## LiInSe2 (space group I41/amd)
r2SCAN meta-GGA results
elastic shear modulus: 30 GPa
modulus of elasticity in tension: 73 GPa

## NaMo₃Si₆N₁₂ (space group P-62m, No. 189)
r2SCAN+rVV10 results
elastic shear modulus: 56 GPa
modulus of elasticity in tension: 145 GPa

## Cu₂Si₂O₅ (space group P1, No. 1)
r2SCAN+U+rVV10 results
elastic shear modulus: 25 GPa
modulus of elasticity in tension: 60 GPa

## vanadium monosulfide (VS) (space group Pmmn, No. 59)
r2SCAN+rVV10 results
elastic shear modulus: 64 GPa
modulus of elasticity in tension: 156 GPa

## Li3Ge (space group Fm-3m)
r2SCAN meta-GGA results
elastic shear modulus: 25 GPa
modulus of elasticity in tension: 61 GPa

## CsY₃Sb₂Te₂ (space group R-3m, No. 166)
r2SCAN+rVV10 results
elastic shear modulus: 27 GPa
modulus of elasticity in tension: 68 GPa

## Ti₃W₂N₆ (space group Cmmm, No. 65)
r2SCAN meta-GGA results
elastic shear modulus: 172 GPa
modulus of elasticity in tension: 434 GPa

## Ni₂FeTe₄ (space group C2/m, No. 12)
r2SCAN meta-GGA results
elastic shear modulus: 30 GPa
modulus of elasticity in tension: 76 GPa